First-principles data

crystal & symmetry & case & method & remark & result \\
\hline
Hf$_{15}$Ti$_4$C$_{16}$As$_4$ & P-3m1 & (0001) surface & r2SCAN+rVV10 & - & surface energy 0.14 J/m² \\
Li$_2$Ru$_4$Ga$_2$Al$_3$ & I4/mmm & - & r2SCAN+rVV10 & - & bulk modulus 86 GPa \\
BiHf3N2 & P63/mmc & - & r²SCAN & - & shear modulus 55 GPa; Young's modulus 148 GPa \\
HfNbO4 & P21/c & (21-1) surface & RPBE & - & adsorption energy of H by RPBE -0.09 eV \\
Zn9O8F2 & P-4m2 & - & r²SCAN & - & density 5.53 g/cm³; energy above competing phases 38 meV/atom; cohesive energy 3.74 eV/atom \\
BaSr$_2$Sc$_6$Zr$_6$Sb$_6$S$_3$ & Immm & - & r²SCAN & - & shear modulus 37 GPa; Young's modulus 96 GPa \\
Pt$_7$ZnGa$_4$ & P4mm & - & r²SCAN & - & net moment 0.00 μB per atom \\
Sn$_5$TaO$_8$ & P-4b2 & - & r²SCAN & - & density 6.21 g/cm³; cohesive energy 5.11 eV/atom; states at Fermi level 0.09 per eV per atom \\
fluorite-type MgF2 & Fm-3m & (311) surface & r²SCAN & - & surface energy 0.40 J/m² \\
TaW$_2$Pt & P4/nmm & (001) surface & r²SCAN & - & adsorption energy of whole H2O in r2SCAN -0.57 eV \\
Li$_2$Ga$_2$TiGeO$_8$ & P222$_1$ & (110) surface & r²SCAN & - & surface energy 1.05 J/m² \\
VW$_{11}$O$_{33}$ & P1 & - & r²SCAN & - & volume 13.6 Å³ per atom \\
TiVRu$_2$ & Fm-3m & - & r²SCAN & - & volume 13.9 Å³ per atom \\
CsTb$_7$Ni$_4$Cu$_{12}$Si$_{14}$Sb$_2$ & P4/mmm & - & r²SCAN & - & shear modulus 56 GPa; Young's modulus 138 GPa \\
Y$_8$Bi$_7$Te$_9$ & Cmm2 & interstitial H atom (H$_{i}$) & r2SCAN+rVV10 & sensitive to the k-mesh & binding energy of one added H atom -0.84 eV \\
Ba2SnS4 & P21/c & - & G0W0 with spin-orbit coupling & - & calculated band gap 3.56 eV \\
LuScMg$_4$Rh$_4$ & Cmmm & (010) surface & r²SCAN & - & work function 3.07 eV \\
Li3AgMgBeAl4Se2S8 & P1 & - & r2SCANh & - & volume 20.4 Å³ per atom \\
Sc4NiAu3Pb4 & I-42m & - & r²SCAN & - & net moment 0.00 μB per atom \\
Mn$_4$AlSb$_4$ & I4/m & - & r²SCAN & - & bulk modulus 44 GPa \\
CaPdGe$_3$ & Pm-3n & - & r²SCAN & - & energy of formation -0.44 eV per atom \\
Sr2Pt2Al & C2/c & - & r²SCAN & - & energy of formation -0.97 eV per atom \\
Rb$_2$SnF$_4$ & Pnma & - & HSE06 & - & calculated least direct gap 2.91 eV; calculated band gap with spin-orbit coupling 2.87 eV \\
NaCaMgZrCo$_3$Si$_3$ & P4/nmm & - & r2SCAN+rVV10 & - & shear modulus 39 GPa; Young's modulus 91 GPa \\